{"compound": "8-monolayer-thick WSe2 film with AbA BcB CaC AbA BcB CaC AbA BcB stacking order", "system": "stacking sequence read from the bottom up, capital letters denote anions", "method": "rev-vdW-DF2 with spin-orbit coupling", "remark": "not checked against measurements", "difference in mean electrostatic potential at the atomic sites (layer 8 minus layer 7, counted from the bottom) [mV]": -61.7}